First-principles data

| formula | space group | functional | formation energy per atom [eV/atom] |
|---|---|---|---|
| Co₅Al₆ | No. 71 | HSE06 hybrid DFT | -0.4 |